Calculated properties

r2SCAN+rVV10 gives MoO2Cl2 adsorbed on 4H-SiC(0001), with one H on each top Si atom (0.98 nm² cell) (remark: on the hexagonally stacked one of this polytype's two terraces) a closest approach of the molecule's Mo to any surface H atom of 3.11 Å and a net Bader charge of the adsorbed molecule of -0.02 e. r2SCAN+rVV10 gives bis(cyclopentadienyl)dihydridomolybdenum adsorbed on a full inhibitor layer of bis(dimethylamino)dimethylsilane (bound by SiMe2(NMe2)2 + H* → SiC4H12N* + C2H7N; 1.8 per nm²), less one molecule per cell, on amorphous Al2O3 surface with an OH density of 7.2 nm⁻² (1.11 nm² cell) (remark: one patch of a glass that a learned potential made; the slab has a lower form) a closest approach of the molecule's Mo to any surface H atom of 2.63 Å, a z(Mo, precursor) − z(top heavy atom, undisturbed layer) of -0.2 Å and a net Bader charge of the adsorbed molecule of 0.05 e. r2SCAN+rVV10 predicts that MoO2Br2 adsorbed on Si(100)-(2×1) with two H per dimer, one on each dimer atom (1.18 nm² cell) has a closest approach of the molecule's Mo to any surface H atom of 2.63 Å.